Calculated properties

We ran DFT-r2SCAN on Ba2AlInO5 (space group Fmm2) (remark: doubtful: the cell and its end members may not have kept one structure) and found that its ΔE_mix vs. I-42m Ba₂In₂O₅ and I-42m Ba₂Al₂O₅ is -9.041 meV atom⁻¹.